Calculated properties

According to transition-state theory on r2SCAN+rVV10, tris(cyclopentadienyl)lanthanum adsorbed on a-SiO₂ slab with 4.1 surface OH per nm² (1.45 nm² slab cell, gas phase at 10 Pa) (remark: not checked against measurements; one patch of a glass that a learned potential made; the slab has a lower form) has a log10(θ) at adsorption-desorption equilibrium for the intact molecule, 250 °C, reactions ignored of -0.6.